First-principles data

OsPAs (Pmn2_1, no. 31), under 8 GPa pressure / HSEsol / calculated band gap 1.39 eV